{"compound": "Gd substituting for Hf paired with an O vacancy at the 180° domain wall on (010) in polar orthorhombic (Pca2₁) Hf0.5Zr0.5O2", "system": "wall: locally Pbca with tetragonal pattern reversed and polar layers in register, cation order: alternating planes along c, charge: +1, defect positions: (0, 0, 0) and (0.25, -0.25, 0.25) in nonpolar parent cell, site: O (CN 3), wall area per complex: 53 Å², wall motion: O crosses cation plane", "method": "r²SCAN on r²SCAN+rVV10 geometries", "remark": "not checked against measurements; uncorrected for its images' field, which can attract the wall", "energy barrier for the DW to step through the point defect, easy direction of motion [eV]": 0.882, "ΔE‡ of the domain-wall step through the defect, harder direction [eV]": 1.019, "highest overall energy barrier for domain-wall motion past the defect in the easier direction [eV]": 0.970, "overall migration barrier of the domain wall past the defect in the harder direction [eV]": 1.019}
{"compound": "Al in place of Hf at the 180° domain wall on (010) in polar orthorhombic (Pca21) Hf0.5Zr0.5O2", "system": "with the tetragonal pattern reversed and the polar layers in register, which is locally Pbca, cations ordered in planes that alternate along c, charge -1, defect at (0, 0, 0) of the non-polar parent's cell, one defect per 53 Å² of wall, wall moving with oxygen crossing the cation plane", "method": "r²SCAN+rVV10", "remark": "not checked against measurements; uncorrected for its images' field, which can attract the wall", "energy barrier for the DW to step through the point defect, easy direction of motion [eV]": 0.600, "ΔE‡ of the domain-wall step through the defect, harder direction [eV]": 0.840, "highest overall energy barrier for domain-wall motion past the defect in the easier direction [eV]": 0.987, "overall migration barrier of the domain wall past the defect in the harder direction [eV]": 0.995}
{"compound": "V_O at the 180° domain wall parallel to (010) in the polar orthorhombic Pca2₁ phase of ZrO2", "system": "locally Pbca boundary, tetragonal motif reversed, polar layers not offset, defect with charge 0 at (0.25, 0.75, 0.25) in the paraelectric parent cell, O site in 3-fold coordination, 54 Å² of boundary per defect, boundary motion via O ions crossing the metal-atom plane", "method": "HSE06 on r²SCAN+rVV10 geometries", "remark": "not checked against measurements", "energy barrier for the DW to step through the point defect, easy direction of motion [eV]": 0.675, "ΔE‡ of the domain-wall step through the defect, harder direction [eV]": 0.726, "highest overall energy barrier for domain-wall motion past the defect in the easier direction [eV]": 0.805, "overall migration barrier of the domain wall past the defect in the harder direction [eV]": 0.818, "activation energy for motion of an equal area of pristine domain wall [eV]": 0.768}
{"compound": "substitutional La on the Zn site at the 180° domain wall lying in the (21-30) plane of wurtzite ZnO", "system": "IDB* inversion domain boundary, kinks every 2½ unit cells, wall step by motion of these kinks, defect charge +1, 1 defect per 89 Å² of wall", "method": "PBEsol on r²SCAN+rVV10 geometries", "remark": "not checked against measurements; uncorrected for its images' field, which can attract the wall", "energy barrier for the DW to step through the point defect, easy direction of motion [eV]": 0.238, "ΔE‡ of the domain-wall step through the defect, harder direction [eV]": 0.247, "highest overall energy barrier for domain-wall motion past the defect in the easier direction [eV]": 0.588, "overall migration barrier of the domain wall past the defect in the harder direction [eV]": 0.617}
{"compound": "F dopant on the O site at the 180° (010) domain wall in orthorhombic Pca2_1 Hf0.5Zr0.5O2", "system": "tetragonal mode preserved across the wall, polar layers in registry, layered cation order along c, q = +1, defect at (0.25, 0.75, 0.25) in the nonpolar parent cell, 3-fold coordinated O site, one defect per 53 Å² of wall, wall motion with O remaining in its cation tetrahedron", "method": "PBEsol on r²SCAN+rVV10 geometries", "remark": "not checked against measurements; uncorrected for its images' field, which can attract the wall", "energy barrier for the DW to step through the point defect, easy direction of motion [eV]": 0.174, "ΔE‡ of the domain-wall step through the defect, harder direction [eV]": 0.195, "highest overall energy barrier for domain-wall motion past the defect in the easier direction [eV]": 0.189, "overall migration barrier of the domain wall past the defect in the harder direction [eV]": 0.198}
{"compound": "wurtzite ZnO with an oxygen vacancy at a 180° domain wall on the (21-30) plane", "system": "IDB* inversion domain boundary, kinks every 2½ unit cells, wall step by motion of these kinks, defect charge 0, 1 defect per 89 Å² of wall", "method": "PBEsol on r²SCAN+rVV10 geometries", "remark": "not checked against measurements", "energy barrier for the DW to step through the point defect, easy direction of motion [eV]": 0.366, "ΔE‡ of the domain-wall step through the defect, harder direction [eV]": 0.366, "highest overall energy barrier for domain-wall motion past the defect in the easier direction [eV]": 0.584, "overall migration barrier of the domain wall past the defect in the harder direction [eV]": 0.584, "activation energy for motion of an equal area of pristine domain wall [eV]": 0.482}
{"compound": "La dopant on the Hf site at the 180° (010) domain wall in orthorhombic Pca2_1 HfO2", "system": "locally Pbca boundary, tetragonal motif reversed, polar layers not offset, defect with charge -1 at (0, 0, 0) in the paraelectric parent cell, 53 Å² of boundary per defect, boundary motion via O ions crossing the metal-atom plane", "method": "r²SCAN on r²SCAN+rVV10 geometries", "remark": "not checked against measurements; uncorrected for its images' field, which can attract the wall", "energy barrier for the DW to step through the point defect, easy direction of motion [eV]": 0.867, "ΔE‡ of the domain-wall step through the defect, harder direction [eV]": 0.952, "highest overall energy barrier for domain-wall motion past the defect in the easier direction [eV]": 0.977, "overall migration barrier of the domain wall past the defect in the harder direction [eV]": 1.059}
{"compound": "wurtzite AlN with an aluminum vacancy at a 180° domain wall on the (10-10) plane", "system": "IDB* zigzag inversion boundary, net charge -3 on the defect, defect density on the wall 1 per 93 Å², wall moving as a whole flat front", "method": "HSE06 on r²SCAN+rVV10 geometries", "remark": "not checked against measurements; uncorrected for its images' field, which can attract the wall", "energy barrier for the DW to step through the point defect, easy direction of motion [eV]": 1.576, "ΔE‡ of the domain-wall step through the defect, harder direction [eV]": 2.567, "highest overall energy barrier for domain-wall motion past the defect in the easier direction [eV]": 3.764, "overall migration barrier of the domain wall past the defect in the harder direction [eV]": 3.921}
{"compound": "substitutional Cr on the Ga site at the 180° domain wall lying in the (10-10) plane of wurtzite GaN", "system": "IDB* zigzag inversion boundary, net charge 0 on the defect, defect density on the wall 1 per 99 Å², wall moving as a whole flat front", "method": "r²SCAN+rVV10", "remark": "not checked against measurements", "energy barrier for the DW to step through the point defect, easy direction of motion [eV]": 3.046, "ΔE‡ of the domain-wall step through the defect, harder direction [eV]": 3.291, "highest overall energy barrier for domain-wall motion past the defect in the easier direction [eV]": 3.705, "overall migration barrier of the domain wall past the defect in the harder direction [eV]": 3.716, "activation energy for motion of an equal area of pristine domain wall [eV]": 3.439}
{"compound": "substitutional Al on the Zn site at the 180° domain wall lying in the (10-10) plane of wurtzite ZnO", "system": "IDB* zigzag inversion boundary, net charge +1 on the defect, defect density on the wall 1 per 201 Å², wall moving as a whole flat front", "method": "PBEsol on r²SCAN+rVV10 geometries", "remark": "not checked against measurements; uncorrected for its images' field, which can attract the wall", "energy barrier for the DW to step through the point defect, easy direction of motion [eV]": 2.568, "ΔE‡ of the domain-wall step through the defect, harder direction [eV]": 2.712, "highest overall energy barrier for domain-wall motion past the defect in the easier direction [eV]": 2.958, "overall migration barrier of the domain wall past the defect in the harder direction [eV]": 2.961}
{"compound": "Ta in place of Hf at the 180° domain wall on (100) in polar orthorhombic (Pca21) Hf0.5Zr0.5O2", "system": "with the tetragonal pattern reversed and the polar layers in register, cations ordered in planes that alternate along c, charge +1, defect at (0, 0, 0) of the non-polar parent's cell, one defect per 51 Å² of wall, wall moving with oxygen crossing the cation plane", "method": "LDA on r²SCAN+rVV10 geometries", "remark": "not checked against measurements; uncorrected for its images' field, which can attract the wall", "energy barrier for the DW to step through the point defect, easy direction of motion [eV]": 0.159, "ΔE‡ of the domain-wall step through the defect, harder direction [eV]": 0.236, "highest overall energy barrier for domain-wall motion past the defect in the easier direction [eV]": 0.219, "overall migration barrier of the domain wall past the defect in the harder direction [eV]": 0.236}
{"compound": "Ti in place of Hf at the 180° domain wall on (100) in polar orthorhombic (Pca21) HfO2", "system": "with the tetragonal pattern reversed and the polar layers in register, charge 0, defect at (0, 0, 0) of the non-polar parent's cell, one defect per 51 Å² of wall, wall moving with oxygen crossing the cation plane", "method": "LDA on r²SCAN+rVV10 geometries", "remark": "not checked against measurements", "energy barrier for the DW to step through the point defect, easy direction of motion [eV]": 0.063, "ΔE‡ of the domain-wall step through the defect, harder direction [eV]": 0.157, "highest overall energy barrier for domain-wall motion past the defect in the easier direction [eV]": 0.240, "overall migration barrier of the domain wall past the defect in the harder direction [eV]": 0.247, "activation energy for motion of an equal area of pristine domain wall [eV]": 0.124}
{"compound": "Hf in place of Zr at the 180° domain wall on (010) in polar orthorhombic (Pca21) Hf0.5Zr0.5O2", "system": "with the tetragonal pattern reversed and the polar layers in register, which is locally Pbca, cations ordered in planes that alternate along c, charge 0, defect at (0.5, 0, 0.5) of the non-polar parent's cell, one defect per 53 Å² of wall, wall moving with oxygen crossing the cation plane", "method": "PBEsol on r²SCAN+rVV10 geometries", "remark": "not checked against measurements", "energy barrier for the DW to step through the point defect, easy direction of motion [eV]": 0.771, "ΔE‡ of the domain-wall step through the defect, harder direction [eV]": 0.777, "highest overall energy barrier for domain-wall motion past the defect in the easier direction [eV]": 0.772, "overall migration barrier of the domain wall past the defect in the harder direction [eV]": 0.777, "activation energy for motion of an equal area of pristine domain wall [eV]": 0.729}
{"compound": "Sc_Al–V_N pair at the 180° (21-30) DW in wurtzite-phase AlN", "system": "IDB* wall with one kink per 2.5 unit cells, moving by kink propagation, q = +1, defect sites (0.333, 0.667, 0) and (0.333, 0.667, 0.5) in the non-polar parent cell, wall area per defect 82 Å²", "method": "r²SCAN+rVV10", "remark": "not checked against measurements; uncorrected for its images' field, which can attract the wall", "energy barrier for the DW to step through the point defect, easy direction of motion [eV]": 0.591, "ΔE‡ of the domain-wall step through the defect, harder direction [eV]": 0.610, "highest overall energy barrier for domain-wall motion past the defect in the easier direction [eV]": 1.248, "overall migration barrier of the domain wall past the defect in the harder direction [eV]": 1.588}
{"compound": "O in place of N at the 180° domain wall on (10-10) in wurtzite AlN", "system": "the zigzag inversion boundary IDB*, at +4% biaxial strain across the polar axis, charge +1, one defect per 94 Å² of wall, wall moving held flat", "method": "r²SCAN+rVV10", "remark": "not checked against measurements; uncorrected for its images' field, which can attract the wall", "energy barrier for the DW to step through the point defect, easy direction of motion [eV]": 1.870, "ΔE‡ of the domain-wall step through the defect, harder direction [eV]": 2.018, "highest overall energy barrier for domain-wall motion past the defect in the easier direction [eV]": 2.108, "overall migration barrier of the domain wall past the defect in the harder direction [eV]": 2.114}
{"compound": "substitutional In on the Ga site at the 180° domain wall lying in the (21-30) plane of wurtzite GaN", "system": "IDB* inversion domain boundary, kinks every 2½ unit cells, wall step by motion of these kinks, defect charge 0, 1 defect per 87 Å² of wall", "method": "PBEsol on r²SCAN+rVV10 geometries", "remark": "not checked against measurements", "energy barrier for the DW to step through the point defect, easy direction of motion [eV]": 1.037, "ΔE‡ of the domain-wall step through the defect, harder direction [eV]": 1.043, "highest overall energy barrier for domain-wall motion past the defect in the easier direction [eV]": 1.235, "overall migration barrier of the domain wall past the defect in the harder direction [eV]": 1.243, "activation energy for motion of an equal area of pristine domain wall [eV]": 1.095}